First-principles data

Formula; System; Theory; Remark; Result
O vacancy next to 2 substitutional N on 2 neighboring O sites, near the interface of amorphous Al₂O₃ on amorphous InGaZn₄O₇; 0.1 angstroms inside the Al₂O₃ (amorphous) from interface 1; DFT-r2SCAN; "one site in one model; the glass itself may hold the carrier; involves a charge at which two N have bonded as N2 or its anion; the defect moves or rebonds away from this site; includes a wider rearrangement of the stack; the same calculation in HSE06 missed its lab check"; "(+6/+5) charge transition level above the VBM of amorphous InGaZn₄O₇ 0.31 eV; (+5/+3) charge transition level above the VBM of amorphous InGaZn₄O₇ 0.51 eV"
W_Zn + H near the interface of amorphous HfO₂ on amorphous InGaZn₄O₇; 0.3 angstroms inside the HfO₂ (amorphous) from interface 1; TASK; "one site in one model; one charge is only metastable; the glass itself may hold the carrier; the passivant doesn't stay bonded at the defect; includes a wider rearrangement of the stack; its depth differs with its charge; the same calculation in HSE06 missed its lab check"; (+4/+1) charge transition level above the VBM of amorphous InGaZn₄O₇ 2.60 eV